Computed values

crystal  symmetry  case  theory  expansion normal to the fault plane [Å]
indium phosphide  F$\bar{4}$3m  coherent twin boundary with (111) as the twin plane, rotation-type twin, free-carrier density 10×10²⁰ e⁻/cm³  r2SCAN  -0.001